First-principles data

We ran PBE+U on Ni7Gd3BC (space group P63/mmc) and found that its a is 5.148 Å and its c is 14.12 Å.
When HfSc2SrO6 (space group P4/mmm) is calculated with GGA-PBE, the a is 3.957 Å, the c is 8.170 Å, the volumetric mass density is 5.868 g/cc and the ⟨dNN⟩ is 2.140 Å.
We ran GGA-PBEsol on GaSc6N7 (space group Immm) and found that its a is 3.142 Å, its lattice constant b is 4.467 Å, its c is 21.89 Å, its volumetric mass density is 4.730 g/cc, its ⟨dNN⟩ is 2.208 Å and its shortest N nearest-neighbour distance is 2.173 Å.
When LiInO (space group P4/mmm) (-1.5% isotropic strain within the (001) plane) is calculated with GGA-PBEsol, the a is 2.938 Å, the c is 4.474 Å, the volumetric mass density is 5.922 g/cc, the ⟨dNN⟩ is 2.131 Å, the shortest In nearest-neighbour distance is 2.237 Å and the maximum distance from In to its first-shell neighbors is 2.237 Å.
We ran PBE+D3(BJ) on Hf2SSe3 (space group P-3m1) (+1% biaxial strain in the (0001) plane) and found that its a is 3.722 Å, its c is 23.91 Å, its volumetric mass density is 7.247 g/cc, its ⟨dNN⟩ is 2.630 Å, its shortest Hf nearest-neighbour distance is 2.548 Å and its maximum distance from Hf to its first-shell neighbors is 2.682 Å.
When CsTlVF6 (space group Imma) is calculated with PBE+U, the a is 7.583 Å, the lattice constant b is 8.576 Å and the c is 11.37 Å.
We ran LDA on Cu3VTi2 (space group P3m1) (at a pressure of 2 GPa) and found that its a is 2.560 Å, its c is 13.26 Å, its volumetric mass density is 7.443 g/cc, its ⟨dNN⟩ is 2.541 Å, its shortest Ti nearest-neighbour distance is 2.560 Å and its maximum distance from Ti to its first-shell neighbors is 2.811 Å.
We ran PBE+U on Mn6K2O13 (space group C2/m) and found that its a is 15.35 Å, its lattice constant b is 3.876 Å, its c is 8.876 Å and its β (conventional cell) is 99.80 deg.